{"compound": "InGa3SbAs3", "space_group": "Amm2", "method": "SevenNet-0 (machine-learned potential)", "lowest zone-center optical phonon frequency (negative if imaginary) [cm^-1]": 48.97}
{"compound": "PtSnS2Se", "space_group": "C2/m", "method": "r²SCAN+rVV10", "lowest zone-center optical phonon frequency (negative if imaginary) [cm^-1]": 29.49}